Q: What does r2SCAN meta-GGA give for a (11-20)-oriented surface of BaSrPtSi (space group R3m, #160) (10.7 Å film)?
A: The work function is 2.5 eV.

Q: What does DFT-LDA give for a (100)-oriented surface of LaYBi (space group P4/nmm, #129) (4.6 Å film)?
A: The work function is 3.1 eV.

Q: What does HISS give for the (0001) surface of Co2AgSn4 (space group R-3m) (9.0 Å film)?
A: The work function is 4.3 eV.

Q: What does vdW-DF2 give for a (010)-oriented surface of LaRu2B2 (space group Fddd, #70) (9.1 Å film)?
A: The work function is 4.3 eV.